Computed values

C12H10Cl2ZnN2O4 (P-1), +3% uniaxial strain along [100] | rVV10 | strain energy Es: 0.699 meV per atom | longitudinal stress in uniaxial tension (+) or compression (−): 0.693 GPa
Cu12Ga3Ge (Fmm2), +0.5% biaxial strain in the (100) plane | MACE-MPA-0 (machine-learned potential) | strain energy Es: 0.410 meV per atom | average in-plane stress (σxx + σyy)/2 (tensile > 0): 1.024 GPa
body-centered cubic silver, under uniaxial strain of +2.4% in the [001] direction | DFT (PBEsol) (remark: doubtful) | strain energy Es: -3.491 meV per atom
CoUP2 (P4/nmm), ε = +3% along [001], all other strain components zero | DFT (r2SCAN) (remark: doubtful) | strain energy Es: 9.287 meV per atom | longitudinal stress in uniaxial tension (+) or compression (−): 5.980 GPa
Ga2Sc3Na3N6 (P-6), -0.8% (0001) biaxial strain | DFT (PBEsol) | strain energy Es: 1.098 meV per atom | average in-plane stress (σxx + σyy)/2 (tensile > 0): -1.544 GPa
Ru8Si (I4/mmm), under uniaxial strain of +1.2% in the [110] direction | PET-OMat-S (machine-learned potential) | strain energy Es: 1.548 meV per atom | longitudinal stress in uniaxial tension (+) or compression (−): 3.052 GPa
KMnCl3 (potassium manganese chloride) (Pm-3m), (111) in-plane biaxial strain of -3%, no out-of-plane cell relaxation | DFT (PBEsol) (remark: doubtful: two programs disagree under PBEsol) | strain energy Es: 15.28 meV per atom
ZnTiSc2N (P4/mmm), under uniaxial strain of -4.5% in the [001] direction | PET-OMat-S (machine-learned potential) | strain energy Es: 23.57 meV per atom | longitudinal stress in uniaxial tension (+) or compression (−): -10.36 GPa
Nb2Mg3O8 (C2/m), under uniaxial strain of -1% in the [100] direction | MACE-MPA-0+D3(BJ) (machine-learned potential) | strain energy Es: 0.540 meV per atom | longitudinal stress in uniaxial tension (+) or compression (−): -1.405 GPa
HfTa2Ge2 (P4/mbm), -2% uniaxial strain along [110] | PET-OMat-S (machine-learned potential) | strain energy Es: 5.090 meV per atom | longitudinal stress in uniaxial tension (+) or compression (−): -4.590 GPa
GaIn5Sb6 (C222), +1% (010) biaxial strain | rMS-RPBEl | strain energy Es: 1.125 meV per atom | average in-plane stress (σxx + σyy)/2 (tensile > 0): 0.590 GPa
Gd2CN2O2 (P-3m1), -0.75% (0001) biaxial strain | PET-OMat-S (machine-learned potential) | strain energy Es: 0.973 meV per atom | average in-plane stress (σxx + σyy)/2 (tensile > 0): -1.437 GPa
Ti2Sn3S5Se5 (Cm), +4.5% biaxial strain in the (001) plane, other dimensions held | PET-OMat-S+D3(BJ) (machine-learned potential) | strain energy Es: 36.93 meV per atom | average in-plane stress (σxx + σyy)/2 (tensile > 0): 5.312 GPa
Ga3In2P4As (Cm), under uniaxial strain of -2% in the [100] direction | MACE-MPA-0 (machine-learned potential) | strain energy Es: 3.200 meV per atom | longitudinal stress in uniaxial tension (+) or compression (−): -2.169 GPa
stillwellite-type lead borophosphate, -1.2% (10-10) biaxial strain | PET-OMat-S (machine-learned potential) | strain energy Es: 2.100 meV per atom | average in-plane stress (σxx + σyy)/2 (tensile > 0): -2.335 GPa
SnSi4 (I-4m2), +2% biaxial strain in the (001) plane, other dimensions held | DFT (PBEsol) | strain energy Es: 9.838 meV per atom | average in-plane stress (σxx + σyy)/2 (tensile > 0): 3.353 GPa
ReRb3O4 (Imm2), under uniaxial strain of +2.4% in the [001] direction | MACE-MPA-0+D3(BJ) (machine-learned potential) (remark: doubtful: it relaxed to a cell whose proportions differ from the given one's by over 8%) | strain energy Es: 1.202 meV per atom | longitudinal stress in uniaxial tension (+) or compression (−): 0.704 GPa
Ga4CdP4S (R3m), (10-10) in-plane biaxial strain of +1.5%, no out-of-plane cell relaxation | DFT (PBEsol) | strain energy Es: 5.127 meV per atom | average in-plane stress (σxx + σyy)/2 (tensile > 0): 2.764 GPa
TaSiC2 (P3m1), +0.8% (0001) biaxial strain | PET-MAD-S 1.6 (machine-learned potential) | strain energy Es: 1.411 meV per atom | average in-plane stress (σxx + σyy)/2 (tensile > 0): 2.304 GPa
NbGaBa2O6 (P4/mmm), under uniaxial strain of -1.6% in the [100] direction | DFT (PBEsol) | strain energy Es: 2.790 meV per atom | longitudinal stress in uniaxial tension (+) or compression (−): -4.393 GPa
IrN2 (P21/c), -2.25% biaxial strain in the (100) plane | hybrid DFT (HSE06) (remark: doubtful: two programs disagree under PBEsol) | strain energy Es: 31.22 meV per atom
BiSnIn2Au (P3m1), (0001) in-plane biaxial strain of +3%, no out-of-plane cell relaxation | PET-OMat-S (machine-learned potential) | strain energy Es: 11.87 meV per atom | average in-plane stress (σxx + σyy)/2 (tensile > 0): 2.120 GPa
Co2NiAl (Fm-3m), +0.8% uniaxial strain along [111] | SCAN (remark: doubtful) | strain energy Es: 0.712 meV per atom | longitudinal stress in uniaxial tension (+) or compression (−): 3.362 GPa
In8IrLa2 (P4/mmm), under uniaxial strain of +2% in the [110] direction | PET-MAD-S 1.6 (machine-learned potential) | strain energy Es: 2.405 meV per atom | longitudinal stress in uniaxial tension (+) or compression (−): 1.546 GPa